Calculations on the (V_Al + F_O) complex in rhombohedral lanthanum aluminate (in the q = -2 charge state) with r2SCAN meta-GGA (remark: such values missed their lab check) yield an initial-state O 1s binding-energy shift from the perfect crystal (one atom 2.2 Å from the defect's centre) of -0.90 eV, an initial-state O 1s binding-energy shift from the perfect crystal (mean over 3 atoms 2.3 Å from the defect's centre) of -0.91 eV, an initial-state O 1s binding-energy shift from the perfect crystal (one atom 3.0 Å from the defect's centre) of -0.85 eV, an initial-state O 1s binding-energy shift from the perfect crystal (mean over 2 atoms 3.3 Å from the defect's centre) of -0.11 eV and an initial-state O 1s binding-energy shift from the perfect crystal (mean over 2 atoms 3.4 Å from the defect's centre) of -0.08 eV.
Calculations on Ga on Ge's site next to interstitial H in rutile GeO2 (P42/mnm) (charge 0) with r2SCAN meta-GGA (remark: such values missed their lab check) yield an initial-state O 1s binding-energy shift from the perfect crystal (one atom 1.1 Å from the defect's centre) of 1.36 eV, an initial-state O 1s binding-energy shift from the perfect crystal (one atom 1.7 Å from the defect's centre) of -0.34 eV, an initial-state O 1s binding-energy shift from the perfect crystal (one atom 2.1 Å from the defect's centre) of -0.27 eV, an initial-state O 1s binding-energy shift from the perfect crystal (one atom 2.3 Å from the defect's centre) of -0.53 eV, an initial-state Ge 2p binding-energy shift from the perfect crystal (one atom 2.4 Å from the defect's centre) of 0.16 eV and an initial-state O 1s binding-energy shift from the perfect crystal (one atom 2.6 Å from the defect's centre) of 0.04 eV.